Simulation summary

At the DFT-r2SCAN level, BeCN2 (space group Cmc21) shows a calculated minimum direct energy gap of 2.54 eV.

At the DFT-r2SCAN level, BeIn2Se4 (space group I-42m) shows a calculated band gap of 1.53 eV.